crystal, space group, method, result
hexagonal Ti17W16B32C17, P-6m2, r²SCAN, magnetic moment per atom 0.00 Bohr magnetons per atom
orthorhombic NaCoH4, Imma, r²SCAN, formation enthalpy -0.04 eV atom⁻¹
ThFe2GeC, Cmcm, PBEsol, modulus of elasticity in shear 85 GPa; Young's modulus 220 GPa
orthorhombic FeCoSi, Pnma, r²SCAN, formation enthalpy -0.26 eV atom⁻¹